Calculated properties

| formula | functional | interface energy [J m-2] |
|---|---|---|
| Ti2Ga–AlSb (001) interface | DFT (r2SCAN) | 0.65 |
| WB2–ZnO (0001) interface | DFT (r2SCAN) | -0.04 |
| YRh–6H-SiC (0001) interface | DFT (r2SCAN) | 1.25 |
| Y2Au on GaAs(110) | DFT (r2SCAN) | -1.25 |
| WSi2 on Si(111), with segregated Sb | DFT (r2SCAN) | 1.76 |
| TaNi2–AlN (0001) interface | DFT (r2SCAN) | 2.37 |
| Sc3RuC4–Si (111) interface | DFT (r2SCAN) | 0.36 |
| TaSi2–InAs (100) interface | DFT (r2SCAN) | 1.48 |